crystal; case; method; local spin population from Voronoi analysis [electrons]
4H-SiC; tungsten interstitial defect (W_{i}), 4H polytype, charge +1, spin 1/2, about C3v symmetry, nucleus: Si with 4 C at 1.83 to 1.88 Å, 3.99 Å from the atom with the most spin, mean of 3 alike; PBEsol on HSE06 geometries; 0.008